DFT results

Compound & Symmetry & System & Functional & Remark & Result & measured \\
\hline
Al$_2$Ga$_2$Mn$_3$ & C2/m, No. 12 & (100) face, 12.1 Å thick layer & HISS & doubtful: it includes the strain energy of another functional's geometry & surface energy 1.25 J/m2 & - \\
Cs2SnCl4I2 & I4/mmm & - & PBEsol & - & elastic Debye temperature 115.7 K & - \\
Te & P3121 & (0001) surface, 4.0 Å film & r2SCAN & - & surface energy 0.38 J/m2 & - \\
Al$_2$Ga$_5$As$_6$Sb & R3m, No. 160 & - & HSE06 & - & theoretical widest gap near the Fermi level 0.646 eV; theoretical gap between filled and empty levels 0.646 eV & - \\
L12 Ni3Fe & Pm-3m & Ge substituting for Ni, 1 in 24 & r2SCAN & - & lattice constant a 3.526 Å; mean distance from the doped site to its 12 nearest neighbours 2.522 Å; change in volume per atom 0.996 % & - \\
Au4In3Sb & I4/mmm & Ag substituting for In (site 1 of 2), 1 in 12 & r2SCAN+SOC & - & substitution energy 0.79 eV & - \\
germanium(IV) sulfide & Fdd2, No. 43 & iron replacing germanium ($\mathrm{Fe_{Ge}}$) (site 1 of 2), 1 in every 12 substituted & PBEsol & doubtful: it relaxed to a cell whose proportions differ from the given one's by over 8% & substitution energy 1.52 eV & - \\
Nb$_2$TaC$_2$ & R$\bar{3}$m, No. 166 & - & PBEsol & without LO-TO splitting & highest zone-center phonon frequency 652 cm-1 & - \\
ScI3 & - & Ti substituting for Sc in a sheet, 1 in 8 & r2SCAN+D3(BJ)-ATM & - & electron affinity 4.74 eV & - \\
Mg$_8$Co & P$\bar{6}$2m, No. 189 & - & r2SCAN & - & density of states within about 0.4 eV of the Fermi level 0.520 states/eV per atom & - \\
SnRuLa$_3$ & P2$_1$/m, No. 11 & - & r2SCAN & - & theoretical band gap 0.00 eV & - \\
ScBa$_3$O & Pm$\bar{3}$m, No. 221 & - & PBEsol & - & density of states within about 0.4 eV of the Fermi level 1.528 states/eV per atom; shear modulus (Hill average) 15.80 GPa; Young's modulus (Hill average) 40.26 GPa; elastic constant C11 43.63 GPa; elastic constant C12 22.73 GPa; elastic constant C44 20.85 GPa & - \\
NiRuSi & P3m1, No. 156 & zinc replacing nickel ($\mathrm{Zn_{Ni}}$) (next to 3 Ni, 6 Ru and 5 Si), 1 in every 12 substituted & r2SCAN+rVV10 & - & density of states within about 0.4 eV of the Fermi level 0.559 states/eV per atom & - \\
L12 GaFe$_3$ & - & molybdenum replacing gallium ($\mathrm{Mo_{Ga}}$), 1 in every 8 substituted & PET-OMat-S (machine-learned potential) & - & substitution energy 1.26 eV & - \\
silicon carbide & R3m, No. 160 & - & TASK & - & mean electron effective mass 0.33 m_e & SiC (α, P63mc): electron mass = 0.6 m_e (averaged effective mass) \\
Al$_4$CoIr$_5$ & P4/mmm, No. 123 & - & PET-OMat-S (machine-learned potential) & - & bulk modulus 230 GPa & - \\
NiCoFe$_{14}$ & Cmmm, No. 65 & neutral cobalt on the iron site ($\mathrm{Co_{Fe}}$) (site 1 of 6), 32-atom simulation cell, with respect to the elemental phases & PET-OMat-S (machine-learned potential) & - & formation energy -0.15 eV & - \\
HfNbTi$_2$O$_8$ & Pmm2, No. 25 & - & HSE06 & - & density of states within about 0.4 eV of the Fermi level 0.249 states/eV per atom & - \\
ZnPd$_6$Cr & Pmmm, No. 47 & gold replacing palladium ($\mathrm{Au_{Pd}}$) (next to 2 Cr, 8 Pd and 2 Zn), 1 in every 24 substituted & PBEsol & - & substitution energy 0.03 eV & - \\
B2 AlIr & Pm$\bar{3}$m, No. 221 & platinum replacing aluminum ($\mathrm{Pt_{Al}}$), 1 in every 16 substituted & AM05 & doubtful: it includes the strain energy of another functional's geometry & substitution energy 2.78 eV & - \\
In$_2$PtSc & Cmcm, No. 63 & (001) face, 15.1 Å thick layer & HSE06 & - & work function 3.99 eV & - \\
GaCd$_2$CuSe$_4$ & Pmn2$_1$, No. 31 & - & PET-OMAD-S+D3(BJ) (machine-learned potential) & - & bulk modulus 63 GPa & - \\
SnTe$_3$ & P4/mmm, No. 123 & indium replacing tin ($\mathrm{In_{Sn}}$), 1 in every 8 substituted & PBEsol & - & density of states within about 0.4 eV of the Fermi level 0.501 states/eV per atom & - \\
Cu$_2$LaF$_6$ & C2/m, No. 12 & (110) face, 3.7 Å thick layer & r2SCAN & - & net magnetic moment 0.11 μB/atom & - \\
Al$_4$CoY$_2$Ge$_2$ & I4/mmm, No. 139 & (001) face, 9.7 Å thick layer & PBEsol & - & surface energy 1.10 J/m2 & - \\
Y4As3Sb & Cmmm & neutral As vacancy (site 1 of 2), 32-atom cell & r2SCAN & - & density of states within about 0.4 eV of the Fermi level 0.158 states/eV per atom & - \\
InAu$_4$Si & P$\bar{1}$, No. 2 & neutral gold monovacancy ($\mathrm{V_{Au}}$) (site 3 of 4), 36-atom simulation cell, with respect to the elemental phases & HSE06 & doubtful: it includes the strain energy of another functional's geometry & formation energy 0.45 eV & - \\
SnGe2 & Cm & Sb substituting for Sn (next to 1 Ge and 3 Sn), 1 in 12 & PBEsol & - & density of states within about 0.4 eV of the Fermi level 0.205 states/eV per atom & - \\
PtPdCaGe$_2$ & I$\bar{4}$m2, No. 119 & - & SOGGA & - & density of states within about 0.4 eV of the Fermi level 0.504 states/eV per atom & - \\
Ag$_2$BeGeSe$_4$ & I$\bar{4}$, No. 82 & bismuth replacing selenium ($\mathrm{Bi_{Se}}$), 1 in every 16 substituted & mBEEF & doubtful: it includes the strain energy of another functional's geometry & substitution energy 2.04 eV & - \\
inverse Heusler CoFe$_2$Ge & - & (110) face, 8.0 Å thick layer & PBEsol & - & surface energy 2.21 J/m2 & - \\
MoLa$_3$O$_6$ & R$\bar{3}$, No. 148 & neutral copper interstitial ($\mathrm{Cu_{i}}$), supercell of 40 atoms & HSE06 & not the ground state & theoretical widest gap near the Fermi level 1.176 eV; theoretical gap between filled and empty levels 1.176 eV; largest spin moment on one atom 1.999 μB & - \\